Computed values

NbRu3O8 (space group Cmmm), +2% biaxial strain in the (100) plane, other dimensions held
functional: GFN1-xTB (tight binding)
E_strain: 9.277 meV/atom
mean in-plane stress (negative in compression): 6.560 GPa